| crystal | symmetry | system | theory | result |
|---|---|---|---|---|
| (100) Cu2InLu2 surface | P4/mbm, No. 127 | 10.9 Å film | PBEsol | DOS within ~0.2 eV of E_F 0.782 states/eV per atom |
| (001) GdRu4Sn6 surface | I-42m, No. 121 | 9.8 Å film | HSE06 | computed VBM–CBM gap 0.00 eV |